DFT results

MACE-MPA-0 (machine-learned potential) gives B2 rhodium aluminide a shear modulus (Hill average) of 103.8 GPa, a Young's modulus (Hill average) of 266.1 GPa, an elastic constant C11 of 318.8 GPa, an elastic constant C12 of 146.2 GPa, an elastic constant C44 of 117.4 GPa and a Poisson's ratio (Hill average) of 0.282.
EAM (force field) gives monoclinic Ag-Cu-Al compound AgCuAl2 [P2/m] (remark: doubtful: it relaxed to a cell whose proportions differ from the given one's by over 8%) a volume of 15.6 Å³ per atom.
MACE-MPA-0 (machine-learned potential) gives tetragonal Mg4As2Se [P4/mmm] a formation energy of -0.55 eV per atom.
DFT (PBEsol) gives PdRu3Si4 [Amm2] a volume of 13.2 Å³ per atom.
B3PW91 gives Cu3TeS3Cl [R3m] (+2% biaxial strain in the (0001) plane) a calculated smallest direct gap of 1.876 eV.
DFT (PBE) predicts that trigonal Pb6S5Se [P-3m1] ((0001)-plane biaxial strain: +1.2%) has an energy relative to the unstrained cell of 1.853 meV/atom and a mean in-plane stress, positive in tension of 0.920 GPa.
DFT (LDA) gives trigonal Hf-Mo-W-Fe compound Hf2MoWFe8 [P3m1] (remark: doubtful) a net magnetic moment of 0.16 μB per atom.
DFT (r2SCAN) gives rhombohedral TiCoGe2Si2 [R3m] a volume of 15.4 Å³ per atom.
DFT (LDA) predicts that monoclinic indium gallium aluminum nitride In2GaAl2N5 [Cm] has a mean electron effective mass of 0.18 electron masses.
PBEsol0 predicts that monoclinic tantalum titanium vanadium oxide TaTiV2O8 [Cm] ((001)-plane biaxial strain: -1%) has a net magnetic moment of 0.25 μB per atom.
GFN1-xTB (tight binding) gives fluorite-type nickel disilicide (under +5.4% shear between [001] and [110]) a lowest optical phonon at the zone centre (negative if imaginary) of 151.7 cm⁻¹.
WC predicts that trigonal magnesium tin nitride (MgSnN2) [P3m1] (remark: without LO-TO splitting) has a highest zone-center phonon frequency of 643 cm⁻¹.
PET-OMat-S (machine-learned potential) gives tetragonal Ce-Rh-Cd-In compound CeRhCd2In3 [P-4m2] ((100)-plane biaxial strain: +2%) an energy relative to the unstrained cell of 6.741 meV/atom and a mean in-plane stress, positive in tension of 2.100 GPa.
optB88-vdW gives triclinic lithium ditungstate (Li2W2O7) [P-1] ((001)-plane biaxial strain: +1%) a mean electron effective mass of 3.68 electron masses.
TPSS predicts that monoclinic gallium aluminum arsenide GaAlAs2 [Cm] (+1.6% uniaxial deformation along [100], cell otherwise fixed) has a hole mass (harmonic mean over directions) of 0.168 m_e.
DFT (PBE) predicts that tetragonal Fe-Co-Ni compound FeCo2Ni [P4/mmm] has a spin polarisation near the Fermi level of -67.49 %, a largest spin moment on one atom of 2.669 μB, a Drude plasma energy (mean over directions) of 6.269 eV, a Drude plasma energy (in the basal plane) of 6.201 eV, a Drude plasma energy (along c) of 6.404 eV and a resistivity times mean free path, ρλ (mean over directions) of 6.755 10⁻¹⁶ Ω m².